formula  case  method  remark  gallium-69 contact hyperfine constant [MHz]  ⁶⁹Ga anisotropic hyperfine parameter b (A∥ = a + 2b) [MHz]
gallium(III) nitride  Cd–Ga complex (Cd_{Ga}–Ga_{i}), charge +1, spin 1/2, about Cs symmetry, nucleus: Ga with 3 N at 1.93 to 2.02 Å, 1 Cd at 2.43 Å and 5 Ga at 2.46 to 2.60 Å, part of the defect and with the most spin  r²SCAN on HSE06 geometries  this charge is never the stable one; the isotropic part lacks core polarization; in a test radical the isotropic part was over 25% off the all-electron value  4005  60.3
monoclinic gallium(III) oxide  Zn–H complex (Zn_{Ga}–H_{i}), charge +1, spin 1/2, on the Ga site with 4 O at a mean 1.84 Å, about C1 symmetry, nucleus: Ga with 6 O at 1.92 to 2.06 Å, 2.04 Å from the atom with the most spin  r²SCAN on HSE06 geometries  the isotropic part lacks core polarization; in a test radical the isotropic part was over 25% off the all-electron value  -46.2  -0.45